First-principles data

Mo atom at the [1-100]-axis symmetric tilt grain boundary on the (11-23) plane of hcp Ru, on the most open Ru site of the GB, 1 solute/0.83 nm² by r²SCAN (remark: this method missed its lab check) => segregation energy from a substitutional site in bulk Ru (negative if bound) -0.34 eV